Q: What does PBE give for Al4 C4 Zr1 (P$\bar{3}$m1) (-1% axial strain in the [1$\bar{1}$00] direction)?
A: The DOS within ~0.4 eV of E$_F$ is 0.120 states/eV per atom, the elastic strain energy is 1.106 meV/atom and the σ (uniaxial, tension positive) is -2.986 GPa.

Q: What does PBE give for Hf1 N2 W1 (P$\bar{6}$) (ε$_{biax}$ = +1.6% in the (0001) plane)?
A: The DOS within ~0.4 eV of E$_F$ is 0.168 states/eV per atom, the elastic strain energy is 10.81 meV/atom and the half-trace of the in-plane stress tensor (compression negative) is 9.199 GPa.

Task: estimate the PBEsol result for Fe1 Mn1 Ni9 Pt1 (Amm2) (ε$_{biax}$ = +1.2% in the (001) plane).
Answer: DOS within ~0.4 eV of E$_F$ 1.169 states/eV per atom, spin polarization ratio near the Fermi energy -36.79 %, maximum local spin moment 3.258 Bohr magnetons, elastic strain energy 3.684 meV/atom and half-trace of the in-plane stress tensor (compression negative) 4.567 GPa

Task: estimate the r2SCAN+rVV10 result for AgH2N (I-4) (at 2 GPa).
Answer: DOS within ~0.4 eV of E$_F$ 0.152 states/eV per atom

Task: estimate the revPBE result for ZrNbCN (P4mm) (-3% uniaxial strain along [001]).
Answer: DOS within ~0.4 eV of E$_F$ 0.370 states/eV per atom

Task: estimate the PBE+D3(BJ) result for tellurium (Te) (Cmmm).
Answer: DOS within ~0.4 eV of E$_F$ 0.589 states/eV per atom and total-energy difference E − E_P3121 23.91 meV/atom

Q: What does PBE give for Si5 Sn2 (R3m)?
A: The DOS within ~0.4 eV of E$_F$ is 0.124 states/eV per atom.

Task: estimate the revTPSS result for C2Ge5Si5 (P3m1).
Answer: DOS within ~0.4 eV of E$_F$ 0.110 states/eV per atom

Task: estimate the PBE+SOC result for bismuth-II.
Answer: DOS within ~0.4 eV of E$_F$ 0.599 states/eV per atom

Task: estimate the LDA result for A-site-ordered perovskite CaMn$_3$V$_4$O$_{12}$.
Answer: DOS within ~0.4 eV of E$_F$ 0.556 states/eV per atom, spin polarization ratio near the Fermi energy 29.71 % and maximum local spin moment 3.637 Bohr magnetons

Task: estimate the PBE result for Nb1 Ti1 (Pm$\bar{3}$m).
Answer: DOS within ~0.4 eV of E$_F$ 1.738 states/eV per atom

Q: What does PBEsol+D3(BJ) give for As1 Ga2 N1 (Pm) (constrained to the Ga$_2$NP lattice)?
A: The DOS within ~0.4 eV of E$_F$ is 0.083 states/eV per atom.

Q: What does LAK give for Ga2 In3 N6 Sb1 (P3m1) (constrained to the In$_3$Ga$_2$AlN$_6$ lattice)?
A: The DOS within ~0.4 eV of E$_F$ is 0.147 states/eV per atom.

Q: What does PBEsol give for Au5 Ni4 Sn3 (P3m1) (remark: doubtful: the average over energy may be far from the value at the Fermi level itself, and can even change the other way)?
A: The DOS within ~0.4 eV of E$_F$ is 0.531 states/eV per atom.

Q: What does LAK give for Hf1 Nb2 O8 Ti1 (Cmm2) (remark: doubtful: the average over energy may be far from the value at the Fermi level itself, and can even change the other way)?
A: The DOS within ~0.4 eV of E$_F$ is 0.352 states/eV per atom.

Q: What does PBE+D3(BJ) give for Mo1 Re1 S2 Se2 (P3m1)?
A: The DOS within ~0.4 eV of E$_F$ is 0.423 states/eV per atom.

Q: What does PBE give for As1 S10 Sb1 Ta2 (Pm) (at 10 gigapascals)?
A: The DOS within ~0.4 eV of E$_F$ is 0.276 states/eV per atom.

Q: What does PBE+D4 give for Ga1 In2 N2 Sb1 (P3m1)?
A: The DOS within ~0.4 eV of E$_F$ is 0.223 states/eV per atom.

Q: What does rev-vdW-DF2 give for Cr1 S1 Se1 (P3m1) ((0001)-plane biaxial strain: +1%, cell clamped out of plane)?
A: The DOS within ~0.4 eV of E$_F$ is 0.603 states/eV per atom, the spin polarization ratio near the Fermi energy is 75.38 %, the maximum local spin moment is 2.442 Bohr magnetons, the elastic strain energy is 1.619 meV/atom and the half-trace of the in-plane stress tensor (compression negative) is 1.535 GPa.

Q: What does r2SCAN give for Mn5 Nb5 Si6 (P31m)?
A: The DOS within ~0.4 eV of E$_F$ is 0.564 states/eV per atom, the spin polarization ratio near the Fermi energy is -0.15 % and the maximum local spin moment is 3.421 Bohr magnetons.

Q: What does PBEsol give for Al3 As2 Ga3 N4 (Pmm2)?
A: The DOS within ~0.4 eV of E$_F$ is 0.144 states/eV per atom.

Q: What does revTPSS give for ZrTi5N6 (C2/m)?
A: The DOS within ~0.4 eV of E$_F$ is 0.403 states/eV per atom.

Q: What does PBE give for ZrTaAl4 (Imma) (on the lattice of TiTaAl4)?
A: The DOS within ~0.4 eV of E$_F$ is 0.406 states/eV per atom.

Q: What does PBEsol give for Ni5S8 (C2/m) (+2% biaxial strain in the (001) plane, other dimensions held)?
A: The DOS within ~0.4 eV of E$_F$ is 0.585 states/eV per atom.